Computed values

cubic Pd3Hf (#221) | r²SCAN | lattice constant a 3.979 Å | mass density 13.12 g/cm³ | average nearest-neighbour interatomic distance 2.813 Å | average distance from Hf to its 12 nearest neighbors 2.813 Å
tetragonal ordered Sc0.75Al0.25N (#139), P = 2.5 GPa | PET-OMat-S (machine-learned potential) | volume per atom 10.8 Å^3/atom
rhombohedral Sn2AsI (#166) | r²SCAN | lowest ω_opt(Γ) (< 0 if imaginary) 26.80 cm-1
Zn2HfSiO6 (R3) | GGA-PBEsol | me* 0.36 m0